Calculated properties

We ran r2SCAN on the (110) surface of ScHfRhCo (F-43m) (11.2 Å film) and found that its density of states within about 0.2 eV of the Fermi level is 0.505 states/eV per atom, its spin polarisation near the Fermi level is 5.01 % and its largest spin moment on one atom is 1.405 μB.

We ran r²SCAN-L on AlTa2 (I4/mcm) and found that its density of states within about 0.2 eV of the Fermi level is 0.568 states/eV per atom.

When a (010)-oriented surface of GeSiCSn (Pmm2) (16.9 Å thick layer) is calculated with r2SCAN (remark: doubtful), the density of states within about 0.2 eV of the Fermi level is 0.234 states/eV per atom.

We ran HSE06 on a (110)-oriented surface of RuWTa4 (P4/mmm) (9.0 Å thick layer) and found that its density of states within about 0.2 eV of the Fermi level is 0.547 states/eV per atom.

We ran optB88-vdW on a (010)-oriented surface of Ir2Ca3Ge4 (C2/m) (4.3 Å thick layer) (remark: doubtful) and found that its density of states within about 0.2 eV of the Fermi level is 0.513 states/eV per atom.

We ran PBEsol on a (110)-oriented surface of PdCo5 (P4/mmm) (5.4 Å thick layer) and found that its density of states within about 0.2 eV of the Fermi level is 1.434 states/eV per atom and its largest spin moment on one atom is 1.937 μB.

We ran HISS on the (001) surface of Cu2Al (I41/amd) (22.2 Å film) and found that its density of states within about 0.2 eV of the Fermi level is 0.221 states/eV per atom.

When a 2D form of WTaSe4 (Pmma) (2 ML) is calculated with rVV10, the density of states within about 0.2 eV of the Fermi level is 0.579 states/eV per atom.

When Sn4RhLa2 (Amm2) is calculated with PBEsol, the density of states within about 0.2 eV of the Fermi level is 0.559 states/eV per atom, the shear modulus (Hill average) is 34.05 GPa, the Young's modulus (Hill average) is 88.36 GPa, the Poisson's ratio (Hill average) is 0.297, the longitudinal speed of sound in a polycrystal is 3.888 km/s and the transverse speed of sound in a polycrystal is 2.088 km/s.

We ran r²SCAN+SOC on a (110)-oriented surface of Mo4Ta5 (I4/mmm) (13.6 Å thick layer) and found that its density of states within about 0.2 eV of the Fermi level is 0.773 states/eV per atom.

When a (001)-oriented surface of Ba4TeI4 (C2/m) (10.3 Å thick layer) is calculated with r2SCAN, the density of states within about 0.2 eV of the Fermi level is 0.440 states/eV per atom.

When a (001)-oriented surface of orthorhombic perovskite CrCaO3 (10.5 Å thick layer) is calculated with optPBE-vdW (remark: not the ground state), the density of states within about 0.2 eV of the Fermi level is 0.595 states/eV per atom, the spin polarisation near the Fermi level is 100 % and the largest spin moment on one atom is 2.116 μB.

We ran PBEsol on the (11-20) surface of NiAl5 (P-3m1) (8.4 Å film) and found that its density of states within about 0.2 eV of the Fermi level is 0.421 states/eV per atom.

We ran r²SCAN+SOC on L21 SnPd2Hf and found that its density of states within about 0.2 eV of the Fermi level is 0.378 states/eV per atom and its mean Fermi velocity is 5.540 10⁵ m/s.

We ran TM on a (001)-oriented surface of InTa4Se4S4 (F-43m) (5.2 Å thick layer) and found that its density of states within about 0.2 eV of the Fermi level is 0.802 states/eV per atom.

We ran mBEEF on InAuHf (Cmcm) and found that its density of states within about 0.2 eV of the Fermi level is 0.370 states/eV per atom.

We ran PBEsol on a (110)-oriented surface of CuY2Ca (P4/mmm) (9.9 Å thick layer) and found that its density of states within about 0.2 eV of the Fermi level is 1.180 states/eV per atom.

We ran HSE06 on a sheet of Ge3Te4 (R-3m) (2 layers) (remark: doubtful) and found that its density of states within about 0.2 eV of the Fermi level is 0.497 states/eV per atom.

We ran r2SCAN on GaAgMg2Ba (I4mm) and found that its density of states within about 0.2 eV of the Fermi level is 0.698 states/eV per atom, its shear modulus (Hill average) is 13.61 GPa, its Young's modulus (Hill average) is 36.60 GPa, its elastic constant C11 is 69.47 GPa, its elastic constant C12 is 17.07 GPa and its elastic constant C13 is 33.47 GPa.

We ran r²SCAN+rVV10 on a (001)-oriented surface of Ni2PdB (Cmcm) (13.3 Å thick layer) and found that its density of states within about 0.2 eV of the Fermi level is 0.605 states/eV per atom.

When a (110)-oriented surface of AuLa2Ge (Fm-3m) (10.5 Å thick layer) is calculated with WC, the density of states within about 0.2 eV of the Fermi level is 1.000 states/eV per atom.

We ran PBEsol on a (110)-oriented surface of Cu5Ta (P4/mmm) (3.8 Å thick layer) and found that its density of states within about 0.2 eV of the Fermi level is 0.732 states/eV per atom.

We ran r²SCAN+rVV10 on Pt2NiCuAl6 (Cm) and found that its density of states within about 0.2 eV of the Fermi level is 0.199 states/eV per atom.

When RhNbSe2Te2 (Pm) is calculated with HSE06+D3(BJ), the density of states within about 0.2 eV of the Fermi level is 0.078 states/eV per atom.